GGA-PBE run on NbTa2C3(001) surface [Immm], film 4.8 angstroms in thickness finished: work function = 4.20 eV
GGA-PBEsol run on PtNiAl2 [Pmn21], (100) surface, 6.2 Å film finished: work function = 4.76 eV
GGA-PBEsol run on Ru2Si(001) surface [Pnma], film 7.4 angstroms in thickness finished: work function = 4.73 eV
GGA-PBEsol run on HfPdSi [Pnma], (010) surface, 7.7 Å film finished: work function = 4.43 eV